First-principles data

According to rev-vdW-DF2, the CCCHCHCCO/Mo(111) adsorption system has a shortest adsorbate-to-substrate C–Mo bond distance of 2.18 Å, a shortest adsorbate-to-substrate O–Mo bond distance of 2.02 Å, a longest carbon-carbon bond length in the adsorbate of 1.48 Å, an intra-adsorbate C–H bond length of 1.09 Å and an intra-adsorbate C–O bond length of 1.35 Å.